| crystal | symmetry | system | method | computed VBM–CBM gap [eV] |
|---|---|---|---|---|
| La5IrGa2 | Pbam | - | hybrid DFT (HSE06) | 0.0 |
| RuRh2NiAl4(110) slab | P4mm | 10.5 Å thin film | DFT-PBEsol | 0.0 |
| Mo3IrPt2 | P2/m | - | v2-sregTM | 0.0 |
| Ga3Al2P2Sb3(010) slab | Cm | 6.2 Å thin film | N12-SX | 0.7 |